Computed values

[GGA-PBEsol] WSiGe2 in P-4m2: mean atomic volume = 21.9 Å³/atom